Simulation summary

V3AsN (Cmcm) by DFT (PBEsol) → formation enthalpy -0.88 eV/atom
Be8Si9Sb15 (C2, No. 5), ISPIN = 1 by HSEsol → volume 23.4 Å³ per atom
Sr2Pt7AlP3 (I-4m2, No. 119) by DFT (r2SCAN) → shear modulus 50 GPa, Young's modulus E 137 GPa
MgHf3N4 (I4/mmm, No. 139) by DFT (r2SCAN) → formation enthalpy -1.81 eV/atom